r2SCAN meta-GGA gives a vacancy of O in α-quartz SiO2 in P3221 (net spin 1 μB at charge +1 and 0 μB at charge 0, in a metastable form at charge +1) (remark: one charge is never the lowest (negative U); such energies were too low in their lab check) a vertical photoluminescence energy for electron capture at charge +1 of 3.58 eV and a vertical photoionisation energy for hole release from charge state +1 of 3.03 eV.

CCSD(T)//PBE0-D3(BJ) predicts that the gas-phase reaction SiH2(CH3)2 → SiHCH3 + CH4 (remark: not checked against measurements) has a reaction enthalpy Δ_rH at T = 298 K of 219.8 kJ mol⁻¹.

GGA-PBEsol gives HfO2:Ce (6.25 cat%) in the monoclinic P21/c phase (on a (001) polar-phase template at -3% epitaxial strain, in its own energetically favored orientation, one Hf30Ce2O64 quasirandom configuration) (remark: not checked against measurements) a relative energy with respect to the ferroelectric Pca2_1 film of -34.0 meV per formula unit.

DD-PBE0 on HSE06 geometries predicts that a substitutional Cl atom in cubic diamond (C) (charge -1, spin 1, about C2v symmetry, nucleus: Cl with 4 C at 1.73 to 2.08 Å, part of the defect, 2.08 Å from the atom with the most spin) (remark: the isotropic part lacks core polarization) has an a_iso(³⁵Cl) of 250 MHz and an A_aniso(³⁵Cl) (A∥ = A_iso + 2A_aniso) of -17.4 MHz.

binary-encounter-Bethe (BEB) theory on Hartree-Fock orbitals with an ωB97M-V threshold predicts that gaseous Ge(NH2)2 (name: diamidogermanium) (remark: not checked against measurements; its ionization threshold is unsure) has a peak electron-impact total ionization cross section (TICS) of 8.67 Å² and an electron kinetic energy at the ionisation cross-section peak (E_peak) of 69 eV.

RPBE//r2SCAN+rVV10 predicts that the reaction Al(acac)2* + F* → Al vacancy + AlF(acac)2(g) at a top Al atom (originally bonded to 3 O and 3 F) on fluorinated α-Al2O3(0001), with 15.3 F per nm² (1.37 nm² cell) (remark: not checked against measurements; a state may be metastable) has a ΔE_des of the etch product of 0.06 eV.

LAK on r2SCAN geometries predicts that silicon (space group Fd-3m) with a substitutional boron concentration of 1.5×10²¹ atoms/cm³ (3.12 at.%) (periodic dopants in the neutral charge state, lattice vectors of the r2SCAN-relaxed undoped host, spin-orbit effects omitted) (remark: not checked against measurements) has an energy of the VBM above the Fermi level for the undoped host at the same hole concentration, assuming rigid bands of 0.392 eV and a rigid-band density of states at the Fermi level of the undoped host at the same hole concentration of 6.4e+21 per eV per cm³.

r2SCAN+rVV10 gives sphalerite-type GaN with Zr occupying 12.5% of the cation sublattice and compensating vacancies occupying 4.17% of it (no applied stress, one SQS realization with cell contents Ga40Zr6N48) a volume per cation of 23.34 Å^3.